{"compound": "Cd3S2Te", "space_group": "#156", "system": "Bi-for-Te substitution, -3% biaxial strain in the (0001) plane (indexed on the ordered cell), 1 in 4", "method": "LDA", "cell parameter a [Å]": 4.100, "unit-cell parameter c [Å]": 10.80, "average distance from the dopant site to its 4 nearest neighbors [Å]": 2.768, "relative change in volume per atom [%]": 0.883}